Computed values

| Compound | Space group | Case | Method | Remark | Result |
|---|---|---|---|---|---|
| As2 Ba1 Ga2 | P21/c | -1.2% biaxial strain parallel to (001) | PBE | - | longest As–neighbour distance in the first coordination sphere 2.599 Å; ε⊥ (normal to the (001) plane) 1.101 % |
| Al1 As3 Ga2 | Imm2 | ε_[010] = -0.8%, uniaxial | PBEsol | - | longest As–neighbour distance in the first coordination sphere 2.465 Å; mean lateral strain ε_lat 0.194 % |
| As2 O7 Zn2 | C2/m | -1.2% biaxial strain parallel to (010) | PBE | - | longest As–neighbour distance in the first coordination sphere 1.742 Å; ε⊥ (normal to the (010) plane) 1.420 % |
| ordered Ga0.5Al0.5As | C222 | +1.5% biaxial strain parallel to (010) | PBE | - | longest As–neighbour distance in the first coordination sphere 2.512 Å; ε⊥ (normal to the (010) plane) -1.376 % |
| In3PAsSb | Imm2 | -0.75% biaxial strain in the (001) plane | PBE | - | longest As–neighbour distance in the first coordination sphere 2.677 Å; ε⊥ (normal to the (001) plane) 0.793 % |
| FeAs4 | C2/c | +1.5% biaxial strain in the (100) plane | PBEsol | - | longest As–neighbour distance in the first coordination sphere 2.571 Å; ε⊥ (normal to the (100) plane) -0.817 % |
| As2 Cu2 O7 | C2 | -1% biaxial strain parallel to (100) | PBE | not the ground state | longest As–neighbour distance in the first coordination sphere 1.765 Å; ε⊥ (normal to the (100) plane) 0.650 % |
| Al1 As2 B1 | Cm | +0.5% biaxial strain parallel to (001) | PBEsol | - | longest As–neighbour distance in the first coordination sphere 2.606 Å; ε⊥ (normal to the (001) plane) -0.287 % |
| ordered Cs0.5K0.5Cr2As2 | C2/m | under 4 GPa pressure | PBE | - | longest As–neighbour distance in the first coordination sphere 2.480 Å; volume strain εV -6.462 % |
| As4 Cs4 Ga1 V1 | I222 | -1.2% biaxial strain parallel to (010) | PBEsol | - | longest As–neighbour distance in the first coordination sphere 2.489 Å; ε⊥ (normal to the (010) plane) 1.286 % |
| Al2 As4 Ga3 In1 P2 | P1 | ε_[100] = -2%, uniaxial | PBEsol | - | longest As–neighbour distance in the first coordination sphere 2.598 Å; mean lateral strain ε_lat 0.516 % |
| ordered In0.4Ga0.4Al0.2As | Imm2 | +3.6% biaxial strain parallel to (001) | PBEsol | - | longest As–neighbour distance in the first coordination sphere 2.637 Å; ε⊥ (normal to the (001) plane) -3.792 % |
| As2 Zr1 | Pnma | - | PBE | - | longest As–neighbour distance in the first coordination sphere 2.994 Å |
| As1 In3 P2 | Pmm2 | -2% biaxial strain parallel to (001) | r2SCAN | - | longest As–neighbour distance in the first coordination sphere 2.616 Å; ε⊥ (normal to the (001) plane) 2.132 % |
| As4 Co3 Ni3 P2 | Cm | +1.6% biaxial strain parallel to (010) | PBEsol | - | longest As–neighbour distance in the first coordination sphere 2.469 Å; ε⊥ (normal to the (010) plane) -1.633 % |
| ordered NbAs0.5P0.5 | Imm2 | -1% biaxial strain parallel to (100) | PBEsol | - | longest As–neighbour distance in the first coordination sphere 2.587 Å; ε⊥ (normal to the (100) plane) 0.865 % |